First-principles data

1. SnSi7 in P-43m: GFN1-xTB (tight binding) empirical Vickers hardness estimate 5.975 GPa, longitudinal wave velocity of the polycrystalline aggregate 6.956 km/s, transverse sound velocity vt of the polycrystalline aggregate 3.726 km/s, Debye temperature (elastic) 435.9 K
2. cubic In4PN3 in P-43m: MACE-MPA-0 (machine-learned potential) empirical Vickers hardness estimate 5.632 GPa, longitudinal wave velocity of the polycrystalline aggregate 5.067 km/s, transverse sound velocity vt of the polycrystalline aggregate 2.466 km/s, Debye temperature (elastic) 314.7 K